DFT results

crystal & symmetry & case & functional & remark & result \\
\hline
copper zinc tin sulphide & I4̄ & substitutional Nb impurity at the Sn site (Nb_Sn), 1 in every 4 substituted & DFT-PBEsol & doubtful: it includes the strain energy of another functional's geometry & substitutional energy -0.6 eV \\
HfSnS₄ & Imma & - & DFT-r2SCAN & - & electron effective mass m* 0.24 m0 \\